DFT results

wurtzite-derived ZnSiN2 by DFT (PBE) (remark: doubtful: it includes the strain energy of another functional's geometry) -> ΔEf -0.77 eV per atom
Ba2ZrPbO6 [I4/m, #87] by DFT (PBEsol) -> ΔEf -2.63 eV per atom
InGaNAs [R3m, #160] by DFT (PBE) -> ΔEf -0.07 eV per atom
Pb3ZrTiSnO9 [Pm, #6] by MACE-MPA-0 (machine-learned potential) -> ΔEf -2.20 eV per atom